formula; space group; system; theory; remark; ionization potential [eV]
InCa₃N₃; P6₃/m; (0001)-oriented surface, film thickness 12.5 Å; HISS+SOC; -; 4.70
HgPF₆Br; -; free-standing 2D crystal; r²SCAN; doubtful; 10.21